compound & system & theory & remark & result \\
\hline
near-interfacial O_i defect in an a-Al2O3/a-InGaZnO4 stack & 4.4 Å into the amorphous InGaZnO4 from interface 1, bonded to 2 O at charge +2, bonded to 2 Ga + 1 Zn at charge -2 & HISS & one site in one model; a metastable level in HSE06; the defect moves or rebonds away from this site; not converged with the cell's size; the same calculation in HSE06 missed its lab check & transition level above valence band of amorphous InGaZnO4 (0/-1) 2.49 eV \\
missing gallium atom with 3 added H near the interface of amorphous SiO2 on amorphous InGaZnO4 & 2.6 Å into the amorphous InGaZnO4 from interface 1 & HSE06 & one site in one model; a metastable level; the glass itself may hold the carrier; the passivant doesn't stay bonded at the defect; includes a wider rearrangement of the stack; an unsure charge correction; this method missed its lab check & transition level above valence band of amorphous InGaZnO4 (+4/+2) 0.62 eV \\